Compound & Space group & System & Theory & Remark & κph (T = 300 K, n_def = 1 × 10¹⁷ cm⁻³) [W/(m·K)] & Lattice thermal conductivity (LTC) with 1 × 10^18 defects/cm^3 at T = 300 K [W/(m·K)] & Lattice thermal conductivity (LTC) with 1 × 10^19 defects/cm^3 at T = 300 K [W/(m·K)] & κ_latt(300 K) at a defect concentration of 1×10²⁰ cm⁻³ [W/(m·K)] \\
\hline
3C-silicon carbide & F4̄3m, No. 216 & Ag dopant on a Si site, charge q = 0, 2S = 3 & HSE06 (partly with r2SCAN force constants) + T-matrix and Boltzmann transport & the same calculation in r2SCAN missed its lab check; leaves out scattering by the defect's spin or reorientation; may not be converged in the phonon mesh; from a small supercell, whose images affect the defect strongly & 536 & 509 & 411 & 207 \\